DFT results

crystal  symmetry  system  method  remark  result
HfZrO4  P-1  W on Zr's site, an ordered alloy, with the pure elements as reservoirs  rev-vdW-DF2 with HSE06 band edges  not checked against measurements  ΔH_f (E_F = E_VBM + E_g/2) 4.71 eV; favored charge state for the Fermi level at the gap center 2 e
wurtzite AlN  P63mc  interstitial Ag, with the pure elements as reservoirs  rev-vdW-DF2 with HSE06 band edges  a lower state may be missing; not checked against measurements  ΔH_f (E_F = E_VBM + E_g/2) 7.73 eV; favored charge state for the Fermi level at the gap center 1 e
GaSb  -  gallium-site erbium, each chemical potential set to the energy per atom of the pure element  rev-vdW-DF2 with HSE06 band edges  an unsure finite-size correction; the guest's 4f shell is frozen; not checked against measurements  ΔH_f (E_F = E_VBM + E_g/2) -0.09 eV; favored charge state for the Fermi level at the gap center 0.00 e
InN  -  nitrogen-site boron, each chemical potential set to the energy per atom of the pure element  r2SCAN with HSE06 band edges  an unsure finite-size correction; not checked against measurements  ΔH_f (E_F = E_VBM + E_g/2) 1.20 eV; favored charge state for the Fermi level at the gap center 2 e
2H-WSe₂  -  interstitial chlorine, each chemical potential set to the energy per atom of the pure element  rev-vdW-DF2 with HSE06 band edges  a lower state may be missing; not converged with the cell's size; not checked against measurements  ΔH_f (E_F = E_VBM + E_g/2) 1.79 eV; favored charge state for the Fermi level at the gap center -1 e
rhombohedral Bi₂Te₃  -  tellurium-site fluorine, site 3a, first shell 6 × Bi at 3.27 Å on average, μ_i = μ_i(elemental)  rev-vdW-DF2 with HSE06 band edges  not checked against measurements  ΔH_f (E_F = E_VBM + E_g/2) -1.96 eV; favored charge state for the Fermi level at the gap center 1 e
rhombohedral AlF₃  -  aluminum-site germanium, each chemical potential set to the energy per atom of the pure element  r2SCAN with HSE06 band edges  not checked against measurements  ΔH_f (E_F = E_VBM + E_g/2) 6.16 eV; favored charge state for the Fermi level at the gap center 1 e
ScAl₇N₈  Cm  aluminum-site titanium, ordered compound, not a random alloy, Wyckoff site 2a, 4 × N at d_avg = 1.91 Å, Δμ_i = 0 for every element i (relative to the pure element)  r2SCAN with HSE06 band edges  not checked against measurements  ΔH_f (E_F = E_VBM + E_g/2) -0.07 eV; favored charge state for the Fermi level at the gap center 1 e
GaP  -  interstitial hydrogen, each chemical potential set to the energy per atom of the pure element  r2SCAN with HSE06 band edges  not checked against measurements  ΔH_f (E_F = E_VBM + E_g/2) 1.61 eV; favored charge state for the Fermi level at the gap center 1 e
YAG (Y₃Al₅O₁₂)  -  oxygen-site phosphorus, each chemical potential set to the energy per atom of the pure element  r2SCAN with HSE06 band edges  not checked against measurements  ΔH_f (E_F = E_VBM + E_g/2) 8.67 eV; favored charge state for the Fermi level at the gap center 1 e
In4AsP3  P-43m  H on P's site, an ordered alloy, with the pure elements as reservoirs  rev-vdW-DF2 with HSE06 band edges  not checked against measurements  ΔH_f (E_F = E_VBM + E_g/2) 1.92 eV; favored charge state for the Fermi level at the gap center 0.00 e
cubic diamond (C)  -  interstitial tungsten, each chemical potential set to the energy per atom of the pure element  HSE06  a lower state may be missing; not converged with the cell's size; a hybrid suits this metal reservoir poorly; not checked against measurements  ΔH_f (E_F = E_VBM + E_g/2) 20.48 eV; favored charge state for the Fermi level at the gap center 0.00 e; defect formation energy ΔH_D,q (q = +1, E_F = E_V) 19.60 eV; defect formation energy ΔH_D,q (q = 0, E_F = E_V) 20.48 eV; defect formation energy ΔH_D,q (q = -1, E_F = E_V) 25.16 eV
Al₇BN₈  Cm  boron-site lanthanum, chemically ordered alloy, elemental reservoirs (Δμ_i = 0 for all species)  r2SCAN with HSE06 band edges  not converged with the cell's size; not checked against measurements  ΔH_f (E_F = E_VBM + E_g/2) -0.74 eV; favored charge state for the Fermi level at the gap center 0.00 e
alpha-Si₃N₄  -  silicon-site rhenium, substitutional on Wyckoff site 6c, surrounded by 4 nitrogen atoms at a mean 1.74 Å, atoms taken from and returned to the pure elements  r2SCAN with HSE06 band edges  not checked against measurements  ΔH_f (E_F = E_VBM + E_g/2) 5.84 eV; favored charge state for the Fermi level at the gap center 0.00 e
GaN  -  interstitial platinum, each chemical potential set to the energy per atom of the pure element  HSE06  a lower state may be missing; a hybrid suits this metal reservoir poorly; not checked against measurements  ΔH_f (E_F = E_VBM + E_g/2) 6.90 eV; favored charge state for the Fermi level at the gap center 0.00 e; defect formation energy ΔH_D,q (q = +4, E_F = E_V) 4.66 eV; defect formation energy ΔH_D,q (q = +2, E_F = E_V) 4.78 eV; defect formation energy ΔH_D,q (q = +1, E_F = E_V) 5.47 eV; defect formation energy ΔH_D,q (q = 0, E_F = E_V) 6.90 eV
2H-MoS₂  -  sulfur-site fluorine, each chemical potential set to the energy per atom of the pure element  HSE06  not checked against measurements  ΔH_f (E_F = E_VBM + E_g/2) -0.37 eV; favored charge state for the Fermi level at the gap center 0.00 e; defect formation energy ΔH_D,q (q = +1, E_F = E_V) -0.88 eV; defect formation energy ΔH_D,q (q = 0, E_F = E_V) -0.37 eV; defect formation energy ΔH_D,q (q = -1, E_F = E_V) 0.99 eV
zinc-blende AlP  F-43m  H on P's site, with the pure elements as reservoirs  rev-vdW-DF2 with HSE06 band edges  not checked against measurements  ΔH_f (E_F = E_VBM + E_g/2) 3.57 eV; favored charge state for the Fermi level at the gap center 0.00 e
low quartz (SiO₂)  -  silicon-site sodium, each chemical potential set to the energy per atom of the pure element  r2SCAN with HSE06 band edges + a polaron self-interaction correction  not converged with the cell's size; not checked against measurements  ΔH_f (E_F = E_VBM + E_g/2) 10.18 eV; favored charge state for the Fermi level at the gap center -2 e
cubic Sc₂O₃  Ia3̄  scandium-site tin, site 8a, first shell 6 × O at 2.12 Å on average, μ_i = μ_i(elemental)  r2SCAN with HSE06 band edges  not checked against measurements  ΔH_f (E_F = E_VBM + E_g/2) 5.28 eV; favored charge state for the Fermi level at the gap center 1 e
alpha-quartz GeO₂  P3₁21  interstitial lithium, each chemical potential set to the energy per atom of the pure element  HSE06  a lower state may be missing; not checked against measurements  ΔH_f (E_F = E_VBM + E_g/2) -3.12 eV; favored charge state for the Fermi level at the gap center 1 e; defect formation energy ΔH_D,q (q = +1, E_F = E_V) -6.04 eV
rhombohedral Sb2Te3  R-3m  interstitial Ti, with the pure elements as reservoirs  rev-vdW-DF2 with HSE06 band edges  an unsure finite-size correction; a lower state may be missing; not checked against measurements  ΔH_f (E_F = E_VBM + E_g/2) 0.28 eV; favored charge state for the Fermi level at the gap center 2 e
YAl₃N₄  Cm  yttrium-site copper, ordered alloy, at the chemical-potential limit that minimizes the defect formation energy, μ_Cu = 0 eV and μ_Y = -2.89 eV referenced to the elements  r2SCAN with HSE06 band edges  the host itself is unstable; the chemical potentials are unsure; not checked against measurements  ΔH_f (E_F = E_VBM + E_g/2) 1.41 eV
α-BeO  -  oxygen-site phosphorus, each chemical potential set to the energy per atom of the pure element  rev-vdW-DF2 with HSE06 band edges  not checked against measurements  ΔH_f (E_F = E_VBM + E_g/2) 11.02 eV; favored charge state for the Fermi level at the gap center -1 e
cubic perovskite SrTiO₃  -  strontium-site lead, each chemical potential set to the energy per atom of the pure element  HSE06  not checked against measurements  ΔH_f (E_F = E_VBM + E_g/2) 4.71 eV; favored charge state for the Fermi level at the gap center 0.00 e; defect formation energy ΔH_D,q (q = 0, E_F = E_V) 4.71 eV
zinc-blende GeSi  F-43m  interstitial Fe, with the pure elements as reservoirs  rev-vdW-DF2 with HSE06 band edges  a lower state may be missing; not checked against measurements  ΔH_f (E_F = E_VBM + E_g/2) 1.81 eV; favored charge state for the Fermi level at the gap center 0.00 e
CaF₂  Fm3̄m  calcium-site aluminum, each chemical potential set to the energy per atom of the pure element  r2SCAN with HSE06 band edges  not checked against measurements  ΔH_f (E_F = E_VBM + E_g/2) 2.21 eV; favored charge state for the Fermi level at the gap center 1 e
tetragonal SnO  -  oxygen-site phosphorus, each chemical potential set to the energy per atom of the pure element  rev-vdW-DF2 with HSE06 band edges  an unsure finite-size correction; not converged with the cell's size; not checked against measurements  ΔH_f (E_F = E_VBM + E_g/2) 4.97 eV; favored charge state for the Fermi level at the gap center -1 e
InAl₇N₈  Cm  indium-site arsenic, chemically ordered alloy, elemental reservoirs (Δμ_i = 0 for all species)  HSE06  not checked against measurements  ΔH_f (E_F = E_VBM + E_g/2) 0.78 eV; favored charge state for the Fermi level at the gap center 2 e; defect formation energy ΔH_D,q (q = +2, E_F = E_V) -3.77 eV; defect formation energy ΔH_D,q (q = 0, E_F = E_V) 2.70 eV
wurtzite CdS  P6₃mc  cadmium-site molybdenum, each chemical potential set to the energy per atom of the pure element  rev-vdW-DF2 with HSE06 band edges  not checked against measurements  ΔH_f (E_F = E_VBM + E_g/2) 1.91 eV; favored charge state for the Fermi level at the gap center 2 e
α-GeSe  Pnma  selenium-site antimony, each chemical potential set to the energy per atom of the pure element  rev-vdW-DF2 with HSE06 band edges  not checked against measurements  ΔH_f (E_F = E_VBM + E_g/2) 1.30 eV; favored charge state for the Fermi level at the gap center -1 e
ZnTe  F-43m  Ag on Zn's site, with the pure elements as reservoirs  r2SCAN+rVV10 with HSE06 band edges  not checked against measurements  ΔH_f (E_F = E_VBM + E_g/2) 0.89 eV; favored charge state for the Fermi level at the gap center -1 e
monoclinic HfO2  P21/c  Bi on Hf's site, with the pure elements as reservoirs  r2SCAN with HSE06 band edges  not checked against measurements  ΔH_f (E_F = E_VBM + E_g/2) 8.35 eV; favored charge state for the Fermi level at the gap center -1 e